CH3CC* dissociation to CH2CC* + H* at the (110) surface of molybdenum / harmonic transition-state theory on rev-vdW-DF2 (remark: this method missed its lab check on barriers) / log₁₀ of the forward rate constant kf (s⁻¹) at 200 °C 6.8 / log₁₀ of the forward rate constant kf (s⁻¹) at 300 °C 7.9 / log₁₀ of the forward rate constant kf (s⁻¹) at 400 °C 8.6 / base-10 logarithm of the per-site reverse rate constant in s⁻¹ at 300 °C and unit coverages 8.2
the reaction RuCp2* + H* → Ru(Cp)* + CpH* on Ru(0001) precovered with 7.5 H per nm², 1.59 nm² cell / harmonic transition-state theory on RPBE//rev-vdW-DF2 (remark: the path may rise further; only an estimate, as no saddle converged; may be too fast, as any rise to the separated fragments isn't counted) / log10 of the forward rate constant in site⁻¹ s⁻¹ at 200 °C and unit coverages -9.5 / log10 of the forward rate constant in site⁻¹ s⁻¹ at 300 °C and unit coverages -5.6 / log10 of the forward rate constant in site⁻¹ s⁻¹ at 400 °C and unit coverages -2.9